Computed values

## diamond cubic silicon, O_i–Te_Si center, charge +1, spin 1/2, about Cs symmetry, nucleus: Te with 4 Si at 2.58 to 2.68 Å, part of the defect, 2.68 Å from the atom with the most spin
DFT-HSE06 results
remark: probably depends on the cell's size; the isotropic part lacks core polarization; in a test radical the isotropic part was over 25% off the all-electron value
¹²⁵Te isotropic hyperfine parameter a: -3176 MHz
anisotropic ¹²⁵Te hyperfine constant b (A∥ = a + 2b): 20.1 MHz